First-principles data

C1 F1 Th1 (C2/m, no. 12); r²SCAN; elastic constant (C46) 6.7 GPa
Sc6ZnP2Se3 (C2/m); r²SCAN; elastic constant (C11) 182 GPa; elastic constant (C12) 31.3 GPa; elastic constant (C13) 42.2 GPa; elastic constant (C22) 162 GPa; elastic constant (C23) 73.5 GPa; elastic constant (C33) 145 GPa
La1 Pt9 Y2 (R3̄m, no. 166); r²SCAN; elastic constant (C11) 288 GPa; elastic constant (C12) 147 GPa; elastic constant (C13) 125 GPa; elastic constant (C33) 299 GPa; elastic constant (C44) 49.8 GPa; elastic constant (C14) 13.2 GPa
Cu2 O10 P2 Pu1 (C2/m, no. 12); r²SCAN; elastic constant (C44) 33.7 GPa; elastic constant (C55) 24.5 GPa; elastic constant (C66) 52.5 GPa; elastic constant (C15) -12.9 GPa; elastic constant (C25) -25.4 GPa; elastic constant (C35) -39.4 GPa
B5 K1 O9 Pb1 (P2₁/c, no. 14); r²SCAN; elastic constant (C11) 140 GPa; elastic constant (C12) 8.1 GPa; elastic constant (C13) 12.8 GPa; elastic constant (C22) 42.0 GPa; elastic constant (C23) 14.7 GPa; elastic constant (C33) 44.1 GPa
Al1 Ca2 Rh2 (C2/c, no. 15); r²SCAN; elastic constant (C46) 3.3 GPa
Ag3 La3 Zn8 (Immm, no. 71); r²SCAN; elastic constant (C11) 128 GPa; elastic constant (C12) 61.7 GPa; elastic constant (C13) 36.4 GPa; elastic constant (C22) 108 GPa; elastic constant (C23) 59.9 GPa; elastic constant (C33) 116 GPa
Sr4IrO6 (R-3c); r²SCAN; elastic constant (C11) 157 GPa; elastic constant (C12) 80.5 GPa; elastic constant (C13) 66.3 GPa; elastic constant (C33) 225 GPa; elastic constant (C44) 60.4 GPa; elastic constant (C14) 5.2 GPa
Cu3 Ti4 Zn2 (C2/m, no. 12); r²SCAN; elastic constant (C44) 65.8 GPa; elastic constant (C55) 54.1 GPa; elastic constant (C66) 69.2 GPa; elastic constant (C15) 34.2 GPa; elastic constant (C25) 2.3 GPa; elastic constant (C35) -42.1 GPa
Co1 N1 Ni2 Pd1 (P4/mmm, no. 123); r²SCAN; elastic constant (C11) 352 GPa; elastic constant (C12) 151 GPa; elastic constant (C13) 147 GPa; elastic constant (C33) 372 GPa; elastic constant (C44) 68.9 GPa; elastic constant (C66) 63.0 GPa
C₇H₁₀F₆O₃ (P2₁, no. 4); r2SCAN+rVV10; elastic constant (C44) 4.9 GPa; elastic constant (C55) 4.4 GPa; elastic constant (C66) 6.7 GPa; elastic constant (C15) 0.6 GPa; elastic constant (C25) 2.4 GPa; elastic constant (C35) 0.6 GPa
PrNbO4 (C2/c); r²SCAN; elastic constant (C44) 52.7 GPa; elastic constant (C55) 52.4 GPa; elastic constant (C66) 35.0 GPa; elastic constant (C15) 47.4 GPa; elastic constant (C25) 8.9 GPa; elastic constant (C35) -23.4 GPa
Bi1 In1 Sn1 Sr1 (Pmmm, no. 47); r2SCAN+rVV10; elastic constant (C11) 67.5 GPa; elastic constant (C12) 31.2 GPa; elastic constant (C13) 34.9 GPa; elastic constant (C22) 61.4 GPa; elastic constant (C23) 33.8 GPa; elastic constant (C33) 58.2 GPa
perovskite GdVO₃; r2SCAN+U; elastic constant (C44) 86.7 GPa; elastic constant (C55) 98.7 GPa; elastic constant (C66) 105 GPa
Cu1 O6 Se1 Zn2 (C2/c, no. 15); r²SCAN; elastic constant (C44) 67.0 GPa; elastic constant (C55) 41.0 GPa; elastic constant (C66) 24.5 GPa; elastic constant (C15) 2.5 GPa; elastic constant (C25) 20.5 GPa; elastic constant (C35) -13.7 GPa
Fe15Pd (Pm-3m); r²SCAN; elastic constant (C11) 232 GPa; elastic constant (C12) 154 GPa; elastic constant (C44) 95.2 GPa
Al3 La4 Sn1 (Pmm2, no. 25); r²SCAN; elastic constant (C11) 102 GPa; elastic constant (C12) 32.2 GPa; elastic constant (C13) 24.8 GPa; elastic constant (C22) 77.5 GPa; elastic constant (C23) 34.9 GPa; elastic constant (C33) 90.6 GPa
Al2 Y1 Zn1 (Cmcm, no. 63); r²SCAN; elastic constant (C11) 144 GPa; elastic constant (C12) 52.5 GPa; elastic constant (C13) 42.6 GPa; elastic constant (C22) 173 GPa; elastic constant (C23) 28.5 GPa; elastic constant (C33) 186 GPa
Ca3 In1 Sn3 (C2/m, no. 12); r²SCAN (remark: elastically unstable); elastic constant (C44) 11.0 GPa; elastic constant (C55) 23.8 GPa; elastic constant (C66) 7.6 GPa; elastic constant (C15) 0.4 GPa; elastic constant (C25) 3.4 GPa; elastic constant (C35) -3.5 GPa
Se2 Te3 Y6 Zn1 (C2/m, no. 12); r2SCAN+rVV10; elastic constant (C44) 55.9 GPa; elastic constant (C55) 55.9 GPa; elastic constant (C66) 41.8 GPa; elastic constant (C15) -20.8 GPa; elastic constant (C25) 20.7 GPa; elastic constant (C35) -0.4 GPa
V12CoSi3 (Pmmm); r²SCAN; elastic constant (C11) 356 GPa; elastic constant (C12) 135 GPa; elastic constant (C13) 138 GPa; elastic constant (C22) 374 GPa; elastic constant (C23) 124 GPa; elastic constant (C33) 384 GPa
S1 Se2 (P2₁, no. 4); r2SCAN+rVV10; elastic constant (C46) -0.3 GPa
Au1 Ba1 Sn1 (P6̄m2, no. 187); r²SCAN; elastic constant (C11) 90.8 GPa; elastic constant (C12) 42.2 GPa; elastic constant (C13) 36.8 GPa; elastic constant (C33) 33.7 GPa; elastic constant (C44) 21.5 GPa
Fe4 Mo1 Ta1 (P3̄m1, no. 164); r²SCAN; elastic constant (C11) 355 GPa; elastic constant (C12) 127 GPa; elastic constant (C13) 117 GPa; elastic constant (C33) 352 GPa; elastic constant (C44) 90.7 GPa; elastic constant (C14) 9.3 GPa